Computed values

the reaction CH2CHO* → CH2CO* + H* on Cu(111) | RPBE//rev-vdW-DF2 | forward activation barrier from the adsorbed reactant: 0.88 eV
the reaction BHBr* → BH* + Br* on Mo(321) | RPBE//rev-vdW-DF2 | forward activation barrier from the adsorbed reactant: 0.00 eV